{"formula": "amorphous Ge24As10Te42Se24", "xc": "r²SCAN+rVV10", "remark": "a learned potential made the glass", "average Z*(As) [e]": 1.05, "average Z*(Ge) [e]": 2.27, "average Z*(Se) [e]": -1.59, "average Z*(Te) [e]": -0.57}
{"formula": "amorphous Ti62Nb24Lu14 oxide", "xc": "r²SCAN+rVV10", "remark": "a learned potential made the glass", "average Z*(Lu) [e]": 4.08, "average Z*(Nb) [e]": 6.22, "average Z*(O) [e]": -2.55, "average Z*(Ti) [e]": 5.10}
{"formula": "melt-quenched amorphous Al-Si-Ba-Sr-O (cation ratio Al:Si:Ba:Sr = 71:16:8:5)", "xc": "r²SCAN+rVV10", "remark": "a learned potential made the glass", "average Z*(Al) [e]": 2.66, "average Z*(Ba) [e]": 2.64, "average Z*(O) [e]": -1.80, "average Z*(Si) [e]": 3.08, "average Z*(Sr) [e]": 2.47}
{"formula": "melt-quenched amorphous (Sn0.71Zr0.29)O2", "xc": "r²SCAN+rVV10", "remark": "a learned potential made the glass", "average Z*(O) [e]": -2.21, "average Z*(Sn) [e]": 4.18, "average Z*(Zr) [e]": 5.03}
{"formula": "melt-quenched amorphous Si-Ca-B-O (cation ratio Si:Ca:B = 39:37:24)", "xc": "r²SCAN+rVV10", "remark": "a learned potential made the glass", "average Z*(B) [e]": 2.15, "average Z*(Ca) [e]": 2.36, "average Z*(O) [e]": -1.72, "average Z*(Si) [e]": 3.09}
{"formula": "amorphous Al38Si31B16Mg15 oxynitride with 30% N", "xc": "r²SCAN+rVV10", "remark": "a learned potential made the glass", "average Z*(Al) [e]": 2.70, "average Z*(B) [e]": 2.03, "average Z*(Mg) [e]": 2.08, "average Z*(N) [e]": -2.12, "average Z*(O) [e]": -1.82, "average Z*(Si) [e]": 3.10}
{"formula": "amorphous Si80Y14Mg6 oxynitride with 50% N", "xc": "r²SCAN+rVV10", "remark": "a learned potential made the glass", "average Z*(Mg) [e]": 2.09, "average Z*(N) [e]": -2.29, "average Z*(O) [e]": -1.98, "average Z*(Si) [e]": 3.20, "average Z*(Y) [e]": 3.66}
{"formula": "melt-quenched amorphous Se-Ge (26 at.% Ge, balance Se)", "xc": "r²SCAN+rVV10", "remark": "a learned potential made the glass", "average Z*(Ge) [e]": 2.33, "average Z*(Se) [e]": -0.82}
{"formula": "melt-quenched amorphous In-Zn-Ga-Si-O (cation ratio In:Zn:Ga:Si = 65:18:11:6)", "xc": "r²SCAN+rVV10", "remark": "a learned potential made the glass", "average Z*(Ga) [e]": 3.02, "average Z*(In) [e]": 3.24, "average Z*(O) [e]": -2.10, "average Z*(Si) [e]": 3.33, "average Z*(Zn) [e]": 2.15}
{"formula": "melt-quenched amorphous HZO (Zr:Hf = 61:39)", "xc": "r²SCAN+rVV10", "remark": "a learned potential made the glass", "average Z*(Hf) [e]": 5.06, "average Z*(O) [e]": -2.55, "average Z*(Zr) [e]": 5.15}
{"formula": "melt-quenched amorphous Ta-Ti-Sc-O (cation ratio Ta:Ti:Sc = 56:37:7)", "xc": "r²SCAN+rVV10", "remark": "a learned potential made the glass", "average Z*(O) [e]": -2.54, "average Z*(Sc) [e]": 4.09, "average Z*(Ta) [e]": 6.31, "average Z*(Ti) [e]": 5.05}
{"formula": "melt-quenched amorphous Ta-Si-Hf-O (cation ratio Ta:Si:Hf = 51:34:15)", "xc": "r²SCAN+rVV10", "remark": "a learned potential made the glass", "average Z*(Hf) [e]": 4.88, "average Z*(O) [e]": -2.18, "average Z*(Si) [e]": 3.75, "average Z*(Ta) [e]": 5.67}
{"formula": "amorphous Ta79Si12La9 oxide", "xc": "r²SCAN+rVV10", "remark": "a learned potential made the glass", "average Z*(La) [e]": 4.38, "average Z*(O) [e]": -2.41, "average Z*(Si) [e]": 3.93, "average Z*(Ta) [e]": 6.04}
{"formula": "melt-quenched amorphous Si25.9Sr14.5Ca3.5O28.6N27.5", "xc": "r²SCAN+rVV10", "remark": "a learned potential made the glass", "average Z*(Ca) [e]": 2.37, "average Z*(N) [e]": -2.33, "average Z*(O) [e]": -1.97, "average Z*(Si) [e]": 2.93, "average Z*(Sr) [e]": 2.45}
{"formula": "amorphous Si50B31Ti19 oxide", "xc": "r²SCAN+rVV10", "remark": "a learned potential made the glass", "average Z*(B) [e]": 2.44, "average Z*(O) [e]": -1.74, "average Z*(Si) [e]": 3.43, "average Z*(Ti) [e]": 3.90}
{"formula": "melt-quenched amorphous Hf15.5Zr10.7La10.3Al3.2O34.9N25.3", "xc": "r²SCAN+rVV10", "remark": "a learned potential made the glass", "average Z*(Al) [e]": 2.79, "average Z*(Hf) [e]": 4.58, "average Z*(La) [e]": 4.26, "average Z*(N) [e]": -3.23, "average Z*(O) [e]": -2.68, "average Z*(Zr) [e]": 4.79}
{"formula": "amorphous Ge32Se43S25", "xc": "r²SCAN+rVV10", "remark": "a learned potential made the glass", "average Z*(Ge) [e]": 2.44, "average Z*(S) [e]": -1.40, "average Z*(Se) [e]": -1.00}
{"formula": "melt-quenched amorphous Si25.2Zr6.4Al3.4Mg2.6O44.9N17.4", "xc": "r²SCAN+rVV10", "remark": "a learned potential made the glass", "average Z*(Al) [e]": 2.84, "average Z*(Mg) [e]": 2.10, "average Z*(N) [e]": -2.28, "average Z*(O) [e]": -1.98, "average Z*(Si) [e]": 3.32, "average Z*(Zr) [e]": 4.55}
{"formula": "melt-quenched amorphous Si22.7B9.5Al9.1O29.3N29.3", "xc": "r²SCAN+rVV10", "remark": "a learned potential made the glass", "average Z*(Al) [e]": 2.82, "average Z*(B) [e]": 2.07, "average Z*(N) [e]": -2.19, "average Z*(O) [e]": -1.85, "average Z*(Si) [e]": 3.24}
{"formula": "amorphous Al80B20 oxynitride with 24% N", "xc": "r²SCAN+rVV10", "remark": "a learned potential made the glass", "average Z*(Al) [e]": 2.71, "average Z*(B) [e]": 1.98, "average Z*(N) [e]": -2.10, "average Z*(O) [e]": -1.86}
{"formula": "melt-quenched amorphous Al-Sn-In-O (cation ratio Al:Sn:In = 38:35:27)", "xc": "r²SCAN+rVV10", "remark": "a learned potential made the glass", "average Z*(Al) [e]": 2.89, "average Z*(In) [e]": 3.28, "average Z*(O) [e]": -2.01, "average Z*(Sn) [e]": 3.95}
{"formula": "melt-quenched amorphous Hf-Ta-La-O (cation ratio Hf:Ta:La = 40:35:25)", "xc": "r²SCAN+rVV10", "remark": "a learned potential made the glass", "average Z*(Hf) [e]": 5.01, "average Z*(La) [e]": 4.34, "average Z*(O) [e]": -2.49, "average Z*(Ta) [e]": 5.73}
{"formula": "melt-quenched amorphous Si-B-La-O (cation ratio Si:B:La = 57:23:20)", "xc": "r²SCAN+rVV10", "remark": "a learned potential made the glass", "average Z*(B) [e]": 2.23, "average Z*(La) [e]": 3.87, "average Z*(O) [e]": -1.77, "average Z*(Si) [e]": 3.27}